DFT results

When substitutional Li on the Al site (LiAl) in α-Al2O3 [R-3c] is calculated with HSE06 (remark: the host may rearrange around Li_Al(+1)), the net spin magnetic moment m_s at defect charge +1 is 1 μB.
We ran HSE06 on substitutional C on the N site complexed with substitutional O on the N site (CN–ON) in GaN and found that its net spin magnetic moment m_s at defect charge +1 is 1 μB and its net spin magnetic moment m_s at defect charge 0 is 0 μB.